| compound | space group | functional | result |
|---|---|---|---|
| Be<sub>2</sub>HgTe<sub>3</sub> | Pmn2<sub>1</sub> | r2SCAN+rVV10 | volume 25.9 Å³/atom |
| Si<sub>20</sub>S<sub>39</sub> | P1 | r2SCAN+rVV10 | shear modulus 23 GPa; Young's modulus 56 GPa |
| Tl<sub>5</sub>Au<sub>11</sub>NiGeAs<sub>4</sub>P<sub>8</sub> | Pm | LDA | density 10.50 g/cm³; energy above competing phases 87 meV/atom; states at Fermi level 0.30 per eV per atom |
| ReWO<sub>6</sub> | C2 | r²SCAN | net moment 0.00 μB/atom |
| CdCN2 | I-42d | r²SCAN | net moment 0.00 μB/atom |
| Ga<sub>2</sub>InAsTe<sub>2</sub>Se | Pmm2 | r2SCAN+rVV10 | volume 29.1 Å³/atom |
| LiC<sub>32</sub>O<sub>4</sub>N<sub>2</sub>H<sub>33</sub> | P1 | r2SCAN+D4 | shear modulus 5 GPa; Young's modulus 14 GPa |
| Zr<sub>3</sub>ScSi<sub>5</sub>Sb | Cmcm | r²SCAN | shear modulus 90 GPa; Young's modulus 218 GPa |